- In4GaAs4Sb [Imm2], neutral As vacancy (site 2 of 4), 30-atom cell: PBE0 (remark: doubtful) net spin magnetic moment per cell 0.500 μ_B, maximum atom-resolved spin moment 0.071 μ_B